Simulation summary

When ReIr5 [Cmmm] (-1.5% biaxial strain in the (001) plane) is calculated with r2SCAN+SOC, the density of states within about 0.2 eV of the Fermi level is 0.729 states/eV per atom, the energy relative to the unstrained cell is 14.27 meV/atom and the mean in-plane stress, positive in tension is -10.94 GPa.
When Sr2Au3Pb [R-3m, rhombohedral] is calculated with optB88-vdW, the density of states within about 0.2 eV of the Fermi level is 0.449 states/eV per atom.
We ran PBEsol+D3 on LaAu2ZnGe [I-4m2, tetragonal] and found that its density of states within about 0.2 eV of the Fermi level is 0.419 states/eV per atom.
When HfZr2VN4 [I4/mmm, tetragonal] is calculated with r2SCAN (remark: not the ground state), the density of states within about 0.2 eV of the Fermi level is 0.269 states/eV per atom, the spin polarisation near the Fermi level is 1.82 % and the largest spin moment on one atom is 1.940 μB.
When ZrNbC2 [R3m] is calculated with HSE12s+SOC, the density of states within about 0.2 eV of the Fermi level is 0.442 states/eV per atom and the mean Fermi velocity is 3.557 10⁵ m/s.
We ran r2SCAN on Au3Zn2Al [Cmmm, orthorhombic] and found that its density of states within about 0.2 eV of the Fermi level is 0.209 states/eV per atom.
We ran HSE12s on Mo3In [P4/mmm, tetragonal] (at the lattice parameters of Ta3In) and found that its density of states within about 0.2 eV of the Fermi level is 0.493 states/eV per atom and its mean Fermi velocity is 5.493 10⁵ m/s.
We ran HSE06 on MoB-type tungsten monoboride and found that its density of states within about 0.2 eV of the Fermi level is 0.246 states/eV per atom.